| Formula | Case | Theory | Remark | Result |
|---|---|---|---|---|
| Ga dangling bond (backed by three N) after H addition, near the Al2SiO5/GaN(0001) interface | 0.8 Å inside GaN from interface 1, Al2SiO5/GaN on the (0001) Ga face | HISS | one site in one model; a lower structure may be missing; not checked against measurements | binding energy (positive if bound) relative to a free H atom (Fermi level at mid-gap of GaN) 1.87 eV; binding energy (positive if bound) relative to a free H atom (Fermi level at the CBM of GaN) 3.24 eV |
| CH3C(CH)O adsorbed on Pt(111) | - | r²SCAN+rVV10//rev-vdW-DF2 | the same calculation in rev-vdW-DF2 missed its lab check | formation energy (against CH4(g), H2O(g) and H2(g)) 2.85 eV |